Calculated properties

Within PBE+rVV10L, the (11-20) surface of WC-type MoN in P-6m2 (10.1 Å film) is found to have a computed electronic band gap of 0.00 eV. In experiments on bulk MoN (phase not stated), the band gap is 0 eV (a metal, no gap).